Simulation summary

Sn2Ge2SSe3 (space group Pm), 2 + 2 superlattice by DFT-HSE06 => calculated band gap 1.0 eV
SnS2, two-dimensional structure by r2SCAN+D3(BJ) => calculated band gap 1.9 eV